{"formula": "Mn12F23", "sg": "P1", "xc": "r2SCAN+U+rVV10", "largest local moment [Bohr magnetons]": 4.27, "μ_0M [T]": 0.00, "energy gain of the FM state over the most stable alternative spin configuration [meV per magnetic atom]": -12}
{"formula": "sodium molybdenum oxide (NaMo2O4)", "sg": "P2/m, no. 10", "xc": "r2SCAN+U", "ΔE_f [eV per atom]": -1.9}